formula  symmetry  case  theory  remark  result
amorphous gallium-zinc oxide (1:2 Ga:Zn)  -  O atom (of those within 4 Å) whose 1s level changes most at an O vacancy (charge 0)  r2SCAN with half a core hole  such values missed their lab check; a learned potential made the glass; some sites include a lasting rearrangement of the glass  mean O K-edge absorption onset over 28 sites (cross-section threshold 0.25 Mb, 1 eV broadening, calibrated to the measured ZnO peak) 531.94 eV; photon energy at which the O K-edge absorption cross-section rises to 0.25 Mb (lowest of 28 sites, 1 eV broadening, calibrated on the experimental ZnO peak) 530.99 eV; O K-edge XANES onset energy (maximum across 28 sites, 0.25 Mb cross-section criterion, 1 eV broadening, energy scale aligned with the measured ZnO peak) 533.29 eV; O K-edge onset std. dev. (1σ, 28 sites) 0.55 eV; mean O K-edge leading-edge position at 0.25 Mb for the 6 sites with 2 Ga and 1 Zn in the first coordination shell (1 eV broadening, calibrated to the experimental ZnO peak position) 532.38 eV; mean O K-edge leading-edge position at 0.25 Mb for the 5 sites with 1 Ga and 2 Zn in the first coordination shell (1 eV broadening, calibrated to the experimental ZnO peak position) 532.07 eV
zirconium nitride (ZrN)  No. 225  unsupported nanowire of diameter 0.45 nm with its axis along [100], made, 6-atom Zr3N3 repeat unit  r²SCAN  magnetic here, unlike the bulk, perhaps spuriously; another spin state competes  max. site magnetic moment 0.07 μ_B; minimum local magnetic moment (negative if antiparallel to the largest) -0.01 μ_B; Σμ_i over all atoms in the 6-atom cell 0.16 μ_B
hydroxylated hexagonal La2O3(0001), with 10.0 OH per nm²  -  band of the O-H stretch of weakly hydrogen-bonded OH bonded to three La (the higher in wavenumber of 2 such; one mode per cell), 1.2 nm² cell  r2SCAN+rVV10  one of several forms of this termination  bond length averaged over the stretching bonds 0.963 Å; longitudinal Cartesian force constant between the bonded atoms 49.0 eV/Å²; H···O H-bond distance 2.27 Å
amorphous In-Zn oxide (In:Zn = 5:1)  -  In atom (bonded to 5 O; to 6 O without the defect; 2.98 Å from the defect) at interstitial H (charge -1; as a hydroxyl; nearest metals In at 2.6 Å, In at 3.0 Å, In at 3.0 Å, In at 3.3 Å and In at 3.3 Å)  HSE06 on r2SCAN geometries  such values missed their lab check, which had only other elements; a learned potential made the glass; the structure isn't a minimum in HSE06; it may ionize in a larger cell; metals trap two of the electrons, and in HSE06 such forms are almost never as stable as charge +1; includes a lasting rearrangement of the glass  quadrupole coupling constant C_Q of ¹¹⁵In -328 MHz
cubic BAs  No. 216  interstitial argon atom  DD-RSH-CAM  the carriers may be the host's own; a lower state may be missing; not converged with the cell's size; this method missed its lab check on levels  zero-phonon line (ZPL) for electron capture at q = +1 1.14 eV
missing O atom with H added, near the boundary of amorphous ZrO2 on amorphous Al2O3  -  in the amorphous ZrO2, 5.4 Å away from interface 1  r²SCAN  one site in one model; a metastable level in HSE06; the glass itself may hold the carrier; includes a wider rearrangement of the stack; its depth differs with its charge; the same calculation in HSE06 missed its lab check  Fermi level above the amorphous ZrO2 VBM at which charge states +1 and 0 have equal formation energy 3.62 eV; Fermi level above the amorphous ZrO2 VBM at which charge states 0 and -1 have equal formation energy 3.50 eV
magnesium oxide (MgO)  -  nitrogen-on-oxygen substitution neighboring a sodium-on-magnesium substitution, charge +1, spin 1/2, about Cs symmetry, nucleus: Mg with 6 O at 2.04 to 2.26 Å, 3.01 Å from the atom with the most spin, mean of 2 alike  HSE06  this charge is never the stable one  ²⁵Mg nuclear quadrupole coupling constant 5.55 MHz; EFG asymmetry parameter η 0.19; site spin magnetisation (Voronoi-cell integration) 0.005 electrons; s-orbital spin population in the atom's PAW sphere 0.001 electrons; p-projected spin magnetization within the atom's PAW sphere 0.001 electrons
isolated slab of 6 cation layers cleaved from bulk rutile SnO2 (P42/mnm) along the (100) plane  -  2×1 supercell, on each face 1 × (3 O → 2 N) per 30 Å²  r2SCAN+rVV10  not checked against measurements  (d_1,2 − d_bulk)/d_bulk for cation planes numbered from the surface (mean over both sides of the slab) -4.4 %; (d_2,3 − d_bulk)/d_bulk for cation planes numbered from the surface (mean over both sides of the slab) 0.9 %; (d_3,4 − d_bulk)/d_bulk for cation planes numbered from the surface (mean over both sides of the slab) 0.1 %
amorphous indium-zinc oxide (1:2 In:Zn)  -  O atom (bonded to 1 In and 3 Zn; 2.73 Å from the defect) at an O vacancy holding two H (charge +2; as one H on metal and a hydroxyl; the missing O was bonded to 1 In and 3 Zn; nearest metals Zn at 1.7 Å, In at 1.9 Å, Zn at 2.2 Å, Zn at 2.7 Å and In at 3.3 Å)  HSE06 on r2SCAN geometries  such values missed their lab check; a learned potential made the glass  ¹⁷O quadrupolar coupling constant C_Q -3.74 MHz
hydroxylated wz-ZnO(0001) (5.6 μ-OH nm⁻²)  -  surface O atom (bonded to 2 H and Zn; donating an H bond to O; 0.6 Å above the adsorbate-free surface's top heavy atom) beside reacted trisilylamine (split into H8NSi3 (on O and Zn) and H (on Zn)), adsorbate coverage of 0.92 per nm²  PBEsol ΔSCF on r2SCAN+rVV10 geometries  its lab check passed, but had no case like this; the slab has an unscreened polarization field; the slab's own field lowers the top's lines by roughly 0.2 eV against the substrate's; other products may be lower  O 1s core-level binding energy (CLBE, from the surface's pre-adsorption vacuum level, aligned to one measured peak) 536.47 eV; oxygen 1s core-electron binding energy shift (ΔCEBE) from the same level in the substrate 2.95 eV
Sc-doped tetragonal (P42/nmc) Hf0.25Zr0.75O2 with Sc on 12.5% of cation sites and compensating vacancies on 3.12% of O sites  -  relaxed lattice parameters and positions (zero stress), one Zr21Hf7Sc4O62 SQS, no configurational averaging  GGA-PBEsol  not checked against measurements  pseudocubic lattice parameter, shortest axis 5.056 Å; pseudocubic lattice parameter b_pc, with a_pc ≤ b_pc ≤ c_pc 5.059 Å; longest cell edge in the pseudocubic setting 5.118 Å
Ga/P co-doped tetragonal Hf0.5Zr0.5O2 (P42/nmc) with 3.12% Ga and 3.12% P on the cation sites  -  relaxed lattice parameters and positions (zero stress), one Hf15Zr15GaPO64 SQS, no configurational averaging  HSE06 on r2SCAN+rVV10 geometries  the same calculation in r2SCAN+rVV10 missed its lab check  ΔE relative to the polar Pca2_1 phase -26.5 meV per formula unit
protonolysis reaction SiHCl2F(g) + HF(g) → SiHClF2(g) + HCl(g)  -  -  transition-state theory with Eckart tunneling on CCSD(T)//ωB97X-D3(BJ)  the same calculation in ωB97M-V missed its lab check on rates  log₁₀[k_∞(100 °C)/(cm³ molec⁻¹ s⁻¹)] -29.3; log₁₀[k_∞(200 °C)/(cm³ molec⁻¹ s⁻¹)] -25.9; log₁₀[k_∞(300 °C)/(cm³ molec⁻¹ s⁻¹)] -23.7; log₁₀[k_∞(400 °C)/(cm³ molec⁻¹ s⁻¹)] -22.1
Si dangling bond back-bonded to two Si and one O near the HfSiO4/Si(001) interface  -  0.7 Å into the Si from interface 1, the upper (001) face of Si against HfSiO4, total charge +1, reaction: Si-H + H on an anion → bare Si + H2  r2SCAN + transition-state theory with a kT/h prefactor  one path at one site in one model; the reactants have a lower arrangement; the same calculation in HSE06 missed its lab check  common logarithm of the forward rate coefficient in s⁻¹, with zero-point correction, at 125 °C 7.3; common logarithm of the forward rate coefficient in s⁻¹, with zero-point correction, at 400 °C 9.9
amorphous indium-gallium oxide (1:5 In:Ga)  -  O atom (bonded to 1 In and 3 Ga at 1.92 to 2.27 Å), defect-free, melt-quenched sample 7  r²SCAN  such values missed their lab check; a learned potential made the glass  ¹⁷O quadrupolar coupling constant C_Q -1.88 MHz; EFG asymmetry parameter η 0.22
amorphous In-Ga-Zn oxide (In:Ga:Zn = 2:1:3)  -  O atom (bonded to 2 In and 2 Zn at 1.98 to 2.25 Å), defect-free, quenched sample 7  r²SCAN  such values missed their lab check; a learned potential made the glass  ¹⁷O quadrupolar coupling constant C_Q 2.38 MHz; EFG asymmetry parameter η 0.88
Al(Me-AMD)(C2H5)2 adsorbed on Al/Ru-terminated RuAl(110)  -  Me-amd: N,N'-dimethylacetamidinate  detailed balance with unit sticking on rev-vdW-DF2  this method missed its lab check on binding energies  log10(k_des/s⁻¹) at 200 °C -3.0; log10(k_des/s⁻¹) at 300 °C 1.4; log10(k_des/s⁻¹) at 400 °C 4.4
gas-phase reaction Sc(OMe)3 → ScH(OMe)2 + HCHO  -  -  transition-state theory on ωB97M(2)//PBE0-D3(BJ)  not checked against measurements; the saddle lies below the separated products  log10 of the high-pressure-limit rate constant in s⁻¹ at 200 °C -11.1; log10 of the high-pressure-limit rate constant in s⁻¹ at 300 °C -5.9; log10 of the high-pressure-limit rate constant in s⁻¹ at 400 °C -2.3
γ-InSe (R3m) with 6.25 % of the Se atoms substituted by As, i.e. 1.1×10²¹ As per cm³  -  bulk layered material, dopants in the neutral charge state, periodically repeated, on the site beside 3 In below the midplane of its layer (along z), pristine-host r2SCAN+rVV10 cell, 3m point symmetry, without SOC  TASK on r2SCAN+rVV10 geometries  not checked against measurements; another form is close in energy, and other methods may prefer it  shift of the lowest VBM sublevel (doped − undoped) -1.085 eV; VBM spectral weight (lowest split component) 7 %; doping-induced shift of the second-lowest VBM-derived level 0.262 eV; spectral weight of the second-lowest VBM-derived level 91 %
monoclinic HfO2  P21/c  F on O's site next to Si on Hf's site, charge 0, spin 1/2, on the O site with 3 Hf at a mean 2.08 Å, about C1 symmetry, nucleus: O with 3 Hf at 2.08 to 2.18 Å, 2.44 Å from the atom with the most spin  HSE06  -  p-projected spin magnetization within the atom's PAW sphere 0.032 electrons
single Re atom adsorbed on monolayer 1T-HfS2  -  -  transition-state theory on r2SCAN+rVV10  this method missed its lab check on barriers; may depend on the cell and k-mesh; the prefactor is assumed, and may be tenfold off  site-to-site jump frequency per path along the easiest direction at 25 °C 2.5 s⁻¹; site-to-site jump frequency per path along the easiest direction at 100 °C 980 s⁻¹; site-to-site jump frequency per path along the easiest direction at 250 °C 950000 s⁻¹; site-to-site jump frequency per path along the easiest direction at 400 °C 4.6e+07 s⁻¹
vacancy-compensated Ba-doped Pca2₁ ZrO2, Ba on 6.25% of cation sites and vacancies on 3.12% of O sites  -  (111)-oriented film at -2% biaxial strain, single Zr30Ba2O62 special quasirandom structure, lowest unconstrained polarization-switching path found for 32 formula units  HSE06 on r2SCAN+rVV10 geometries  not checked against measurements; the path passes a structure below both polar states  ferroelectric switching energy barrier 24.8 meV per formula unit
amorphous oxide with a metal composition of In:Ga:Zn = 1:2:1  -  O atom (bonded to 2 In and 1 Zn; 2.78 Å from the defect) at an O vacancy (charge +2; the missing O was bonded to 2 Ga and 2 Zn; nearest metals Ga at 2.1 Å, Zn at 2.2 Å, Zn at 2.5 Å, Ga at 2.6 Å and Ga at 3.4 Å)  HSE06 on r2SCAN geometries  such values missed their lab check; a learned potential made the glass  ¹⁷O quadrupolar coupling constant C_Q 5.41 MHz
reactant complex of the gas-phase protolysis WH2Cp2 + H2O2 → WH(OOH)Cp2 + H2  -  S = 0  ωB97M-V//ωB97X-D3(BJ)  not checked against measurements  ΔH(298 K) relative to separated reactants -35.0 kJ/mol